Q: What does r²SCAN give for a neutral I-site vacancy in K2FeO6I (Fm-3m) (40-atom cell, from the pure elements) (remark: not the ground state; doubtful)?
A: The E_form is 7.85 eV.

Task: estimate the GGA-PBEsol result for a neutral interstitial H atom in VO (vanadium monoxide) (P4/nmm) (32-atom cell) (remark: doubtful: the cells may differ in a second way, such as a distortion that only some of them made, so their differences needn't come from the stated change).
Answer: mean density of states in a window of roughly ±0.4 eV centred on EF 0.607 states/eV per atom

Q: What does GGA-PBEsol give for rock-salt GaTe (Fm-3m) (remark: doubtful)?
A: The mean density of states in a window of roughly ±0.4 eV centred on EF is 0.451 states/eV per atom.

Q: What does r²SCAN give for TiAuCu2 (Fm-3m)?
A: The mean density of states in a window of roughly ±0.4 eV centred on EF is 0.590 states/eV per atom, the modulus of rigidity (Hill average) is 48.93 GPa, the isotropic Young's modulus in the Voigt–Reuss–Hill (VRH) scheme is 133.8 GPa and the VRH Poisson's ratio is 0.367.

Task: estimate the r²SCAN result for a neutral C-site vacancy (next to 3 Hf and 3 Ti) in HfTi4Al2C3 (R-3m) (40-atom cell, from the pure elements).
Answer: E_form 2.84 eV

Q: What does HSE06 give for the (110) surface of BaCa3Ge2 (Pmc21) (13.0 Å film)?
A: The VBM depth below vacuum is 2.56 eV.

Q: What does r²SCAN give for a neutral native In interstitial in La5InTe4 (I4/m) (30-atom cell)?
A: The maximum displacement of a host atom from its unrelaxed position is 0.364 Å.

Q: What does GGA-PBEsol give for Cu4BeZnGe2Se6Te2 (Pm)?
A: The formation enthalpy is -0.27 eV atom⁻¹.

Task: estimate the r²SCAN result for an As-on-Se substitution (site 3 of 3) in Mg2CdSe3 (Cc) (16.7% As) (remark: doubtful).
Answer: b lattice parameter 12.58 Å, length of lattice vector c 7.525 Å and average of the 4 shortest interatomic distances from the doping site 2.611 Å

Q: What does r²SCAN give for neutral antisite Al on the As sublattice (site 7 of 7) in In4GaAl2As7 (P1) (28-atom cell, from the pure elements) (remark: doubtful: it includes the strain energy of another functional's geometry)?
A: The E_form is 3.27 eV.

Q: What does PBEsol+DMFT give for the (001) surface of Ti2W2C3 (C2/m) (10.3 Å film)?
A: The calculated E_gap is 0.00 eV.

Task: estimate the GGA-PBEsol result for P substituting for O in RaPdO2 (Cmcm) (1 in 16).
Answer: substitution energy E_sub 2.95 eV

Task: estimate the HISS result for the (0 0 1) face of Ni8Al (I4/mmm) (3.5 Å film) (remark: doubtful: it includes the strain energy of another functional's geometry).
Answer: surface formation energy 1.44 J/m^2

Task: estimate the r²SCAN result for a thin film exposing the (10-10) face of MgLaCu2 (about 8 Å thick, with Au for the outermost Cu).
Answer: workfunction 3.31 eV

Task: estimate the HSE06 result for the (10-10) surface of CoSnF6 (R-3) (7.6 Å film).
Answer: VBM depth below vacuum 8.20 eV

Task: estimate the PET-OMat-S (machine-learned potential) result for Ti6Sn2Pt (P-62m).
Answer: formation enthalpy -0.44 eV atom⁻¹